Calculated properties

With DFT (PBE), we obtain for Nb2YLaO8 [C2] (remark: without LO-TO splitting) a highest optical phonon frequency at Γ of 782 1/cm.
With HSEsol, we obtain for Sn2GeSi5 [Cmm2] a calculated E_g (direct) of 0.655 eV.
With DFT (PBE), we obtain for DyFe8Co4 [I4/mmm] a V/N of 12.6 Å^3/atom.
Calculations on Al2GaInSb4 [Pm] (ε = -1.5% along [001], all other strain components zero) with DFT (PBEsol) yield an E_strained − E_unstrained of 2.016 meV atom⁻¹ and an applied uniaxial stress (σ > 0 for tension) of -1.395 GPa.
Calculations on Ti2ZrSr3O9 [P4/mmm] with HSEsol yield a calculated E_g (direct) of 3.519 eV.
With MACE-MPA-0 (machine-learned potential), we obtain for SnHfZn2O6 [R3] (+1% (0001) biaxial strain) a V/N of 12.1 Å^3/atom.
Calculations on In2Zn2O5 [P63/mmc] with MACE-MPA-0 (machine-learned potential) yield an elastic stiffness coefficient c44 of 44.73 GPa.
With PET-OMat-S (machine-learned potential), we obtain for Cd4SrBaSi4 [Cm] a G_VRH of 19.44 GPa, a Young's modulus (Voigt–Reuss–Hill average) of 51.67 GPa, a Voigt-Reuss-Hill Poisson ratio ν_VRH of 0.329, a longitudinal sound velocity v_l (polycrystalline) of 3.739 km/s, a transverse elastic wave velocity in the polycrystal of 1.889 km/s and a Debye temperature from elastic constants of 218.6 K.